We ran DFT-r2SCAN on K on the Na site (KNa) in trigonal NaLiZnO2 [No. 156] (substituted fraction x = 1/9) and found that its lattice constant a is 3.282 angstrom, its lattice parameter c is 5.874 angstrom, its mean dopant–neighbour distance over the 9 closest atoms is 2.619 angstrom and its change in cell volume per atom is 2.422 %.